With r²SCAN, we obtain for Nd2LuOs2 (Immm) a bulk modulus B of 91 GPa.

Calculations on La5AsS4 (Immm) with r²SCAN yield a bulk modulus B of 81 GPa.